Simulation summary

According to PBEsol, GaB2N3 (space group Imm2, no. 44) (+1.6% biaxial strain in the (001) plane, other dimensions held) has an energy relative to the unstrained cell of 7.746 meV/atom and a mean in-plane stress, positive in tension of 10.54 GPa.

At the PBEsol level, Zn2HgSTe2 (space group P3m1, no. 156) shows a formation energy of -0.32 eV per atom.